DFT results

compound; space group; case; expt.; functional; remark; result
bond scission of adsorbed SiHCl2 that gives SiCl2* and H* on copper (111); -; -; -; RPBE//rev-vdW-DF2; not checked against measurements; reaction energy (each species adsorbed separately) -0.05 eV
wurtzite ZnO with Mg on 25% of the cation sites, with the dopants confined to every second basal plane; -; stress-free, Zn36Mg12O48 cell; -; r2SCAN+rVV10; this method missed its lab check; "optical permittivity perpendicular to c 3.83; optical permittivity along c 3.87"
SiH3(NiPr2) on clean anatase TiO2(101); -; molecular adsorbate, areal density 0.86 nm⁻²; -; HSE06-D3//r2SCAN+rVV10; not checked against measurements; adsorption energy (negative if bound) -1.06 eV
Co(0001) with Pt on 1/4 of the lattice sites of the first layer; -; -; -; RPBE; the added element's arrangement is assumed; "d-band centre of top-layer Co relative to the Fermi level -1.44 eV; d-band centre of top-layer Pt relative to the Fermi level -2.84 eV"
gas-phase dissociation SiCpCl3 → SiCl3 + Cp; -; -; -; PBE0-D3(BJ)//ωB97X-D3(BJ); not checked against measurements; bond dissociation energy at 0 K 3.06 eV
2×1-reconstructed Si(100) with each dimer atom terminated by one H; -; reaction Si-H* + Hf(OMe)4 → Si-Hf(OMe)3* + MeOH (ligand exchange on a hydrogen-ended surface), periodic surface cell, 1.18 nm²; -; ωB97M-V//r2SCAN+rVV10; not checked against measurements; "adsorption energy before reaction (negative if bound) -0.57 eV; reaction energy (from the separated reactants to the separated products) 0.74 eV; reaction energy (from the separated reactants to the adsorbed products, before desorption) -0.10 eV; desorption energy of the gaseous product 0.84 eV"
polar Pca2₁ ZrO2 containing K on 6.25% of cation sites together with compensating O-site vacancies on 4.69% of O sites; -; 0 GPa, Zr30K2O61 quasirandom supercell, single configuration, single domain, 1-axis on the long axis, 3-axis on the polarization vector as defined from cubic fluorite; -; DFT-LDA; "not checked against measurements; a more distorted form of the stress-free polar phase is lower"; "elastic constant C44 75 GPa; elastic constant C55 79 GPa; elastic constant C66 101 GPa"
ethylcyclopentadienyl dissociation to cyclo[C(CHCH3)CHCHCHCH] + H (all species adsorbed on Ir(211)); -; -; -; harmonic transition-state theory on optB88-vdW//rev-vdW-DF2; "the same calculation in rev-vdW-DF2 missed its lab check on barriers; the barrier may be too low, as DFT didn't follow the whole path"; "log10 of the forward rate constant in s⁻¹ (200 °C) 10.1; log10 of the forward rate constant in s⁻¹ (300 °C) 10.6; log10 of the forward rate constant in s⁻¹ (400 °C) 10.9; log10 of the backward rate constant in s⁻¹ (300 °C, per site at unit coverages) 5.7"
bare α-Al2O3(0001) slab; -; ordered monolayer of the carboxylic acid C7H6O2 (R-COOH → RCOO* + H*, R = phenyl, H* on a surface anion), molecular coverage 5.11 nm⁻², 2 per periodic cell; -; BEEF-vdW on rev-vdW-DF2 geometries; not checked against measurements; reaction energy per molecule (from the uncoated surface and the gas, negative if favourable) -2.11 eV
polar orthorhombic (Pca21) Hf0.5Zr0.5O2 with La on 3.12% of the cation sites, Sc on 3.12% of the cation sites and compensating vacancies on 1.56% of the O sites; -; stress-free, one quasi-random Hf15Zr15LaScO63 cell, uniform polarization reversal with oxygen crossing the cation planes, through Pbcm; -; DFT (PBEsol); not checked against measurements; "switching barrier 144.6 meV per formula unit; energy of the reversed state relative to the start, with the dopants left in place -1.4 meV per formula unit; spontaneous polarization (half the charge switched along c) 65.9 μC/cm²"
aqueous cleavage of the Si-F bond of Si(OH)3-F by HO2⁻ (keeping its O-O bond); -; associative pathway, 3 additional explicit waters, etchant concentration 1 mol/L; -; ωB97M-V/SMD//B3LYP-D4; this method missed its lab check; "electronic energy of the reactant complex relative to the separated reactants -92.9 kJ/mol; electronic energy of the first transition state relative to the separated reactants (Si-O forms) -63.1 kJ/mol; electronic energy of the intermediate relative to the separated reactants (adduct) -97.0 kJ/mol; electronic energy of the second transition state relative to the separated reactants (Si-F breaks) -60.7 kJ/mol; electronic energy of the product complex relative to the separated reactants -84.9 kJ/mol"
reaction RuCl2(CO)3* + Si* → RuCl(CO)3* + SiCl* on the Ru(0001) surface; -; -; -; harmonic transition-state theory on r2SCAN+rVV10//rev-vdW-DF2; "the same calculation in rev-vdW-DF2 missed its lab check on barriers; only an estimate, as no saddle converged; further bonds break past the saddle"; "log10 of the forward rate constant in s⁻¹ (200 °C, per site at unit coverages) 6.7; log10 of the forward rate constant in s⁻¹ (300 °C, per site at unit coverages) 7.6; log10 of the forward rate constant in s⁻¹ (400 °C, per site at unit coverages) 8.3; log10 of the backward rate constant in s⁻¹ (300 °C, per site at unit coverages) 3.2"
ZrO2:Al,Sc (P21/c monoclinic), Al on 6.25% and Sc on 6.25% of cation sites, compensating vacancies on 3.12% of O sites; -; stress-free, Zr28Al2Sc2O62 SQS supercell, one configuration; -; r2SCAN+rVV10; -; "mean Born effective charge of Al 3.26 e; mean Born effective charge of Zr 5.22 e; mean Born effective charge of Sc 3.98 e; mean Born effective charge of O -2.59 e"
methylated amorphous SiO2 (a model of SiOCH), with 2.8 Si-CH3 and 1.4 OH per nm²; -; "(1-ethyl-1,4-cyclohexadiene)(ethylbenzene)ruthenium adsorbed on a full inhibitor layer of (dimethylamino)trimethylsilane (bound by SiMe3(NMe2) + H* → SiC3H9* + C2H7N; 0.7 per nm²), 1.45 nm² cell"; -; transition-state theory on ωB97M-V//r2SCAN+rVV10; "not checked against measurements; crowded by its periodic images; one patch of a glass that a learned potential made; the slab may have a lower form; with estimated vibrations"; "Arrhenius activation energy of molecular desorption (250 °C) 0.79 eV; log10 of the rate constant of molecular desorption in s⁻¹ (150 °C) 9.6; log10 of the rate constant of molecular desorption in s⁻¹ (250 °C) 11.5; log10 of the rate constant of molecular desorption in s⁻¹ (350 °C) 12.7"
bond cleavage in TaNCl3* yielding TaNCl2* + Cl* on ε-TaN(10-11) terminated by N atoms; -; -; -; RPBE//rev-vdW-DF2; this method puts whole depositions too far uphill; reaction energy (each species adsorbed separately) -0.69 eV
BN; F-43m; Be on B's site; "BN (cubic, F-43m): defect level above the valence band = 0.23 eV (single crystal, for Be, 298 to 873 K, acceptor, activation energy from resistance slope, resistance vs temperature); BN (zinc blende, F-43m): defect level above the valence band = 0.3 eV (for Be, acceptor, activation energy, electrical measurements)"; DD-RSH-CAM; this method missed its lab check; "transition level above valence band (0/-1) 0.61 eV; transition level below conduction band (0/-1) 5.94 eV"
an extra Al atom in amorphous Si2N2O; -; charge +1, mean over cells' lowest sites; -; r2SCAN meta-GGA; "this method missed its lab check; a learned potential made the glass; the guest binds to a flaw of the glass in some cells"; distance from Al to its nearest atom 1.78 Å
amorphous HfO2 with 6.7 OH per nm²; -; "bis(cyclopentadienyl)dimethylhafnium adsorbed on a full inhibitor layer of acetylacetone (enol) (bound by Hacac + OH* → C5H7O2* + H2O; 3.3 per nm²), less one molecule per cell,, 1.19 nm² cell"; -; transition-state theory on optB88-vdW//r2SCAN+rVV10; "not checked against measurements; one patch of a glass that a learned potential made; with estimated vibrations"; "Arrhenius activation energy of molecular desorption (250 °C) 0.69 eV; log10 of the rate constant of molecular desorption in s⁻¹ (150 °C) 9.6; log10 of the rate constant of molecular desorption in s⁻¹ (250 °C) 11.2; log10 of the rate constant of molecular desorption in s⁻¹ (350 °C) 12.2"
amorphous In-Ga-O with In:Ga = 1:2; -; "O atom (bonded to 1 In and 2 Ga; 3.44 Å from the defect) at interstitial H (charge -1; as a hydroxyl; nearest metals Ga at 2.4 Å, In at 2.5 Å, In at 2.8 Å, Ga at 2.9 Å and Ga at 3.0 Å)"; -; r2SCAN meta-GGA; "such values missed their lab check; a learned potential made the glass; it may ionize in a larger cell; metals trap two of the electrons, and in HSE06 such forms are almost never as stable as charge +1"; "quadrupole coupling C_Q of ¹⁷O 4.95 MHz; field-gradient asymmetry η 0.10"
gas-phase dissociative ionization e⁻ + TiF4(py) → TiF4⁺ + pyridine + 2 e⁻; -; py: pyridine; -; r2SCAN-D4//ωB97X-D3(BJ); not checked against measurements; thermochemical threshold energy at 0 K 15.18 eV
gaseous WF2Cl4; -; -; -; PBE0-D3(BJ); -; "dipole moment 0.01 D; HOMO energy -9.24 eV; calculated HOMO-LUMO gap 3.86 eV; zero-point energy 26.8 kJ/mol; standard entropy at 298 K 403 J/(mol K); harmonic wavenumber of the strongest infrared band 386 cm-1"
Ba2Bi3; Immm; r2SCAN structure, axes a < b < c; -; HSE06 hybrid DFT; without dispersion, so weakly bound layers or chains may lie too far apart; mean Fermi velocity 8.28 ×10⁵ m/s
reaction Rh(CH2CHCH2)(CO)2* + O* → Rh(CO)2* + CH2CH(CH2)O* on the Rh(211) surface; -; -; -; RPBE//rev-vdW-DF2; a lower path, on which other bonds change too, may exist; activation barrier from the separately adsorbed reactants 2.72 eV
Al3Ti; I4/mmm; Al vacancy, the 4d Al site, D022 structure; -; RPBE + dilute-defect thermodynamics; not checked against measurements; effective formation energy at low temperature (stoichiometric crystal) 2.38 eV